compound; system; method; remark; result
a-InGaZnO (In:Ga:Zn = 1:4:1); "O atom (bonded to 1 In and 3 Ga; to 1 In and 2 Ga without the defect; 3.20 Å from the defect) at an O vacancy holding two H (charge +2; as one H on metal and a hydroxyl; the missing O was bonded to 2 Ga and 1 Zn; nearest metals Ga at 1.8 Å, Ga at 1.9 Å, Zn at 2.6 Å, Ga at 2.9 Å and Ga at 3.7 Å)"; r²SCAN; "such values missed their lab check; a learned potential made the glass"; "¹⁷O C_Q 3.27 MHz; asymmetry parameter η of the electric field gradient tensor 0.70"
a-InGaO (In:Ga = 3:1); O atom (bonded to 2 In and 1 Ga at 1.82 to 2.30 Å), quenched, defect-free, sample ID 8; LAK on r2SCAN geometries; "such values missed their lab check; a learned potential made the glass"; ¹⁷O C_Q 4.43 MHz
amorphous In-Ga-Zn oxide (In:Ga:Zn = 2:3:1); O atom (bonded to 3 Ga at 1.82 to 1.91 Å), defect-free, quenched sample 6; r2SCAN with semicore states; "such values missed their lab check; a learned potential made the glass"; ¹⁷O C_Q 5.13 MHz
amorphous Ga-Zn oxide (Ga:Zn = 5:1); "O atom (bonded to 3 Ga; 3.70 Å from the defect) at interstitial H (charge +1; as a hydroxyl; nearest metals Ga at 2.4 Å, Ga at 2.4 Å, Ga at 2.6 Å, Zn at 2.7 Å and Zn at 3.1 Å)"; LAK on r2SCAN geometries; "such values missed their lab check; a learned potential made the glass; the sign means little, as η is near 1"; ¹⁷O C_Q 3.31 MHz
amorphous InGaZnO4 of low density (5.24 g/cm³); "O atom (bonded to 2 In and 2 Zn; 3.39 Å from the defect) at an O vacancy with one H 3.1 Å away (charge -1; as H on metal; the missing O was bonded to 1 In, 2 Ga and 1 Zn; the metals nearest to the vacant site are Zn at 1.6 Å, In at 2.0 Å, Ga at 2.3 Å, In at 3.2 Å and Ga at 3.4 Å)"; HSE06 on r2SCAN geometries; "such values missed their lab check; a learned potential made the glass; it may ionize in a larger cell; metals trap two of the electrons, and in HSE06 such forms are almost never as stable as charge +1"; ¹⁷O C_Q 4.02 MHz
amorphous In-Ga-Zn oxide (In:Ga:Zn = 4:1:1); O atom (bonded to 2 In and 1 Ga at 1.84 to 2.14 Å), defect-free, quenched sample 7; LAK on r2SCAN geometries; "such values missed their lab check; a learned potential made the glass"; ¹⁷O C_Q 4.92 MHz
a-InGaZnO (In:Ga:Zn = 1:2:1); "O atom (bonded to 1 In, 1 Ga and 1 Zn; 3.68 Å from the defect) at interstitial H (charge -1; as a hydroxyl; nearest metals Zn at 2.5 Å, Ga at 2.5 Å, Ga at 2.6 Å, Zn at 2.9 Å and Ga at 3.1 Å)"; r²SCAN; "such values missed their lab check; a learned potential made the glass; it may ionize in a larger cell; metals trap two of the electrons, and in HSE06 such forms are almost never as stable as charge +1; includes a lasting rearrangement of the glass"; "¹⁷O C_Q 5.11 MHz; asymmetry parameter η of the electric field gradient tensor 0.39"
a-InZnO (In:Zn = 1:1); "O atom (bonded to 2 In and 1 Zn; to 3 In and 1 Zn without the defect; 2.91 Å from the defect) at an O vacancy holding two H (charge 0; as two H on metals; the missing O was bonded to 3 In; nearest metals In at 1.9 Å, In at 2.3 Å, In at 2.4 Å, Zn at 3.2 Å and Zn at 3.3 Å)"; LAK on r2SCAN geometries; "such values missed their lab check; a learned potential made the glass; includes a lasting rearrangement of the glass"; ¹⁷O C_Q 1.37 MHz
a-InGaZnO (In:Ga:Zn = 3:2:1); O atom (bonded to 1 In and 2 Ga at 1.79 to 2.12 Å) (the lower in coupling of 2 such), quenched, defect-free, sample ID 4; r2SCAN with semicore states; "such values missed their lab check; a learned potential made the glass"; ¹⁷O C_Q 5.35 MHz
a-GaZnO (Ga:Zn = 1:1); "O atom (bonded to 2 Ga and 1 Zn; 2.94 Å from the defect) at an O vacancy (charge 0; the missing O was bonded to 1 Ga and 3 Zn; nearest metals Zn at 1.6 Å, Ga at 1.6 Å, Zn at 1.8 Å, Ga at 3.0 Å and Zn at 3.0 Å)"; HSE06 on r2SCAN geometries; "such values missed their lab check; a learned potential made the glass"; ¹⁷O C_Q 5.82 MHz
a-GaZnO (Ga:Zn = 2:1); O atom (bonded to 3 Ga and 1 Zn at 1.84 to 2.37 Å), quenched, defect-free, sample ID 3; LAK on r2SCAN geometries; "such values missed their lab check; a learned potential made the glass"; ¹⁷O C_Q 4.75 MHz
a-GaZnO (Ga:Zn = 1:2); "O atom (bonded to 2 Ga and 1 Zn; 3.16 Å from the defect) at an O vacancy holding one H (charge +1; as H on metal; the missing O was bonded to 1 Ga and 3 Zn; nearest metals Ga at 1.8 Å, Zn at 2.0 Å, Zn at 2.3 Å, Zn at 3.1 Å and Ga at 3.4 Å)"; HSE06 on r2SCAN geometries; "such values missed their lab check; a learned potential made the glass; includes a lasting rearrangement of the glass"; ¹⁷O C_Q 5.60 MHz
a-InGaZnO (In:Ga:Zn = 1:1:2); "O atom (bonded to 2 Ga and 1 Zn; 3.16 Å from the defect) at an O vacancy with one H 3.7 Å away (charge -1; as H on metal; the missing O was bonded to 2 Ga and 1 Zn; the metals nearest to the vacant site are Zn at 1.4 Å, In at 1.9 Å, Zn at 2.3 Å, Ga at 3.0 Å and Zn at 3.3 Å)"; HSE06 on r2SCAN geometries; "such values missed their lab check; a learned potential made the glass; metals trap two of the electrons, and in HSE06 such forms are almost never as stable as charge +1"; ¹⁷O C_Q 5.47 MHz
amorphous Ga-Zn oxide (Ga:Zn = 1:5); "O atom (bonded to 1 Ga and 3 Zn; 2.73 Å from the defect) at an O vacancy (charge 0; the missing O was bonded to 5 Zn; nearest metals Zn at 1.9 Å, Zn at 2.0 Å, Zn at 2.1 Å, Zn at 2.4 Å and Zn at 2.6 Å)"; HSE06 on r2SCAN geometries; "such values missed their lab check; a learned potential made the glass"; ¹⁷O C_Q -3.24 MHz
a-InGaZnO (In:Ga:Zn = 1:3:6); O atom (bonded to 1 Ga and 2 Zn at 1.83 to 1.97 Å) (the higher in coupling of 2 such), quenched, defect-free, sample ID 8; LAK on r2SCAN geometries; "such values missed their lab check; a learned potential made the glass"; ¹⁷O C_Q 3.87 MHz
a-InGaO (In:Ga = 2:1); "O atom (bonded to 4 In; 2.91 Å from the defect) at interstitial H (charge +1; as a hydroxyl; nearest metals Ga at 2.3 Å, In at 2.4 Å, Ga at 2.6 Å, In at 3.0 Å and In at 3.4 Å)"; HSE06 on r2SCAN geometries; "such values missed their lab check; a learned potential made the glass"; ¹⁷O C_Q -1.85 MHz
a-InGaO (In:Ga = 1:5); "O atom (bonded to 1 In and 2 Ga; 3.40 Å from the defect) at an O vacancy holding two H (charge +2; as one H on metal and a hydroxyl; the missing O was bonded to 3 Ga; nearest metals Ga at 1.9 Å, Ga at 1.9 Å, Ga at 3.1 Å, Ga at 3.8 Å and Ga at 3.9 Å)"; r²SCAN; "such values missed their lab check; a learned potential made the glass"; "¹⁷O C_Q 6.49 MHz; asymmetry parameter η of the electric field gradient tensor 0.27"
a-InGaZnO (In:Ga:Zn = 1:3:2); O atom (bonded to 1 Ga and 2 Zn at 1.82 to 1.99 Å) (the lower in coupling of 2 such), quenched, defect-free, sample ID 6; LAK on r2SCAN geometries; "such values missed their lab check; a learned potential made the glass"; ¹⁷O C_Q 3.86 MHz
a-InGaZnO (In:Ga:Zn = 2:1:2); "O atom (bonded to 2 In, 1 Ga and 1 Zn; 3.51 Å from the defect) at interstitial H (charge -1; as a hydroxyl; nearest metals Zn at 2.5 Å, In at 2.8 Å, In at 3.0 Å, In at 3.1 Å and Zn at 3.2 Å)"; r²SCAN; "such values missed their lab check; a learned potential made the glass; metals trap two of the electrons, and in HSE06 such forms are almost never as stable as charge +1"; "¹⁷O C_Q -1.81 MHz; asymmetry parameter η of the electric field gradient tensor 0.87"
amorphous In-Zn oxide (In:Zn = 5:1); "O atom (bonded to 3 In and 1 Zn; 3.64 Å from the defect) at an O vacancy holding one H (charge +1; as H on metal; the missing O was bonded to 3 In; nearest metals In at 2.0 Å, In at 2.3 Å, In at 2.3 Å, Zn at 3.0 Å and In at 3.4 Å)"; r²SCAN; "such values missed their lab check; a learned potential made the glass"; "¹⁷O C_Q 2.45 MHz; asymmetry parameter η of the electric field gradient tensor 0.78"
a-InGaO (In:Ga = 1:2); "O atom (bonded to 1 In and 2 Ga; 3.11 Å from the defect) at an O vacancy (charge 0; the missing O was bonded to 1 In and 2 Ga; nearest metals In at 1.7 Å, Ga at 1.8 Å, Ga at 2.8 Å, Ga at 3.1 Å and In at 3.3 Å)"; r²SCAN; "such values missed their lab check; a learned potential made the glass; includes a lasting rearrangement of the glass"; "¹⁷O C_Q 4.98 MHz; asymmetry parameter η of the electric field gradient tensor 0.56"
In2O3 (amorphous); "O atom (bonded to 3 In; to 4 In without the defect; 2.95 Å from the defect) at interstitial H (charge -1; as a hydroxyl; nearest metals In at 2.6 Å, In at 2.7 Å, In at 2.7 Å, In at 2.8 Å and In at 2.9 Å)"; HSE06 on r2SCAN geometries; "such values missed their lab check; a learned potential made the glass; it may ionize in a larger cell; metals trap two of the electrons, and in HSE06 such forms are almost never as stable as charge +1; includes a lasting rearrangement of the glass"; ¹⁷O C_Q 5.33 MHz
a-InGaO (In:Ga = 1:1); "O atom (bonded to 1 In and 2 Ga; 2.67 Å from the defect) at interstitial H (charge -1; as H on metal; nearest metals In at 1.8 Å, Ga at 2.9 Å, Ga at 3.0 Å, Ga at 3.2 Å and Ga at 3.3 Å)"; HSE06 on r2SCAN geometries; "such values missed their lab check; a learned potential made the glass; usually not the lowest form at this charge"; ¹⁷O C_Q 6.80 MHz
a-InGaZnO (In:Ga:Zn = 2:1:3); "O atom (bonded to 2 In and 2 Zn; 2.88 Å from the defect) at an O vacancy holding one H (charge -1; as H on metal; the missing O was bonded to 1 In, 1 Ga and 1 Zn; nearest metals Zn at 1.7 Å, Ga at 1.7 Å, In at 2.3 Å, In at 2.8 Å and Zn at 3.2 Å)"; HSE06 on r2SCAN geometries; "such values missed their lab check; a learned potential made the glass; it may ionize in a larger cell; metals trap two of the electrons, and in HSE06 such forms are almost never as stable as charge +1; the sign means little, as η is near 1"; ¹⁷O C_Q -2.60 MHz